At the LDA level, the (010) surface of Hg3STe2 (Imm2) (20.1 Å film) (remark: doubtful: the k-points may have missed a band edge, or a crossing of bands) shows an IP of 5.2 eV.
According to GGA-PBEsol, a (110)-oriented surface of Y3CuZn2 (P4/mmm, no. 123) (9.8 Å film) has a workfunction of 3.4 eV.
According to LDA, a neutral vacancy on the Sn sublattice in CdAl2SnO6 (R3, no. 146) (40-atom cell, from the pure elements) (remark: doubtful: it includes the strain energy of another functional's geometry) has a formation enthalpy of 10.9 eV.
At the vdW-DF2 level, ScNi2P2 (I4/mmm) shows a density of states within about 0.4 eV of the Fermi energy of 0.355 states/eV per atom.